Calculated properties

r2SCAN+rVV10 predicts that Ba4OI6 [P63mc] has a ⟨q_Bader⟩(Ba) of 1.51 e, a ⟨q_Bader⟩(O) of -1.45 e and a ⟨q_Bader⟩(I) of -0.76 e. r2SCAN+U+rVV10 predicts that KAg2VCl6 [R3] has an average electron effective mass of 6.10 m₀. r²SCAN predicts that Hf3NbN [Pm-3m] has a total DOS at the Fermi energy calculated with SOC of 0.51 per eV per atom and a cohesive energy with SOC of 6.62 eV atom⁻¹. r²SCAN predicts that ScHf6Zr [Amm2] has an atomic volume of 22.6 Å3/atom. r²SCAN predicts that Mo2FeNi6 [C2/m] has an atomic volume of 11.6 Å3/atom. r²SCAN predicts that Ni3Cu [Imm2] has a density of states at the Fermi level of 0.81 per eV per atom. r2SCAN+rVV10 predicts that C12H26N8O10Pt [P-1] has an electron occupation of the 2p subshell per nitrogen atom of 3.4, a normalized first moment of the occupied N 2p projected density of states about the VBM of -5.59 eV, an electron occupation of the 1s subshell per hydrogen atom of 0.6 and a normalized first moment of the occupied H 1s projected density of states about the VBM of -5.78 eV. r²SCAN predicts that BaMg4In8 [I4/mmm] has a volume-normalized absorption cross section of a small nanosphere in water (400–700 nm) of 8.8 μm²/μm³ and a volume-normalized absorption cross section of a small nanosphere in water (700–1350 nm) of 2.7 μm²/μm³. r²SCAN predicts that Au3Ge2Sb2 [P-1] has an unscreened free-carrier plasma energy ħω_p of 7.41 eV, a smallest principal value of unscreened ħω_p of 5.94 eV, a lowest volume plasmon energy Ep of 15.02 eV, a −ε′/ε″ (633 nm) of 1.5, a solar energy absorption of an opaque layer of 16 % and a visible light transmittance of a 10 nm film of 15 %. r2SCAN+rVV10 predicts that Au3SnSb [P21/m] has an optical dielectric constant (real part, 633 nm) of -2.4 and an imaginary part of the dielectric function at 633 nm of 20. r²SCAN predicts that CaMg2Au4 [Immm] has a ΔEf of -0.63 eV atom⁻¹. r2SCAN+U gives Lu3U2O10 [C2/m] a magnetic polarization J of 0.064 T. r2SCAN+rVV10 gives HgGaAlTe4 [I-4] a conduction-band effective mass parallel to the ab plane of 0.24 m₀ and an effective mass of electrons along the crystallographic c axis of 0.60 m₀. r²SCAN predicts that Sc6PdSi2 [P-62m] has an average Bader volume per Sc atom of 13.4 Å³, an average Bader volume per Pd atom of 36.4 Å³ and an average Bader volume per Si atom of 33.9 Å³. r²SCAN predicts that Y2Pd3Au4 [C2/m] has a volume-normalized absorption cross section of a small nanosphere in water (400–700 nm) of 17 μm²/μm³ and a volume-normalized absorption cross section of a small nanosphere in water (700–1350 nm) of 7.0 μm²/μm³. r²SCAN predicts that Hf4Al11Si [Pmmm] has an average Bader volume per Hf atom of 16.6 Å³, an average Bader volume per Al atom of 16.2 Å³ and an average Bader volume per Si atom of 22.2 Å³. HSE gives PbSe (lead selenide) [Cm] a theoretical bandgap energy of 1.40 eV. In experiments on PbSe (Fm-3m), the band gap is 0.28 eV (direct). HSE predicts that AgMgCl4 [P21/c] has a largest absolute integrated magnetization in any Ag atomic sphere of 0.41 μB and a largest absolute integrated magnetization in any Cl atomic sphere of 0.13 μB. r2SCAN+rVV10 predicts that CsLiCe2S4 [Cmcm] has an atomic volume of 27.0 Å3/atom. r²SCAN predicts that Na3SiH7 [C2/m] has a ΔEf of -0.15 eV atom⁻¹. r2SCAN+rVV10 predicts that RbPaPo3 [P63/mmc] has a ⟨q_Bader⟩(Rb) of 0.83 e, a ⟨q_Bader⟩(Pa) of 1.71 e and a ⟨q_Bader⟩(Po) of -0.85 e. r²SCAN gives Mg3Ti2O7 [Cmc21] an elastic stiffness C44 of 60.8 GPa, an elastic stiffness C55 of 83.1 GPa and an elastic stiffness C66 of 107 GPa. r2SCAN+rVV10 gives ordered Hg0.25Cd0.75S [P-43m] an electron occupation of the 5d subshell per mercury atom of 10, a normalized first moment of the occupied Hg 5d projected density of states about the VBM of -6.09 eV, an electron occupation of the 4d subshell per cadmium atom of 10, a normalized first moment of the occupied Cd 4d projected density of states about the VBM of -7.70 eV, an electron occupation of the 3p subshell per sulfur atom of 5.2 and a normalized first moment of the occupied S 3p projected density of states about the VBM of -2.18 eV. r²SCAN gives Sr3Pt2Ga4 [C2/m] an elastic stiffness C44 of 23.3 GPa, an elastic stiffness C55 of 24.2 GPa, an elastic stiffness C66 of 27.8 GPa, an elastic stiffness C15 of -4.0 GPa, an elastic stiffness C25 of -11.5 GPa and an elastic stiffness C35 of -5.3 GPa.